DFT results

Calculations on a (0001)-oriented hcp hafnium surface in P6₃/mmc (7.5 Å thick film) with PBEsol yield an electronic DOS in a window of about ±0.2 eV centered on the Fermi energy of 1.750 states/eV per atom.
Calculations on MnBiSe2I in C2/m with HSE06 (remark: not the ground state) yield a calculated widest DOS gap near the Fermi level E_F of 2.034 eV, a calculated E_LUMO − E_HOMO of 2.034 eV and a largest on-site spin moment of 4.562 Bohr magnetons.